Ir(111) slab with a p(2×2) array of O adatoms in threefold fcc positions (¼ monolayer), surface Ir atom (bonded to O and 9 Ir, and to C of the adsorbate; 1.0 Å below the adsorbate-free surface's top heavy atom) beside reacted CoCp(CO)2 (split into C6H5CoO (on Ir) and CO (on Ir)), θ = 0.98 nm⁻² by r2SCAN+rVV10 (remark: other products may be lower) → interatomic distance between bonded Ir and O atoms 2.06 angstrom, length of the shortest iridium–iridium bond 2.63 angstrom, longest Ir–Ir bond length 2.91 angstrom, length of the Ir-C bond to the adsorbed species 2.09 angstrom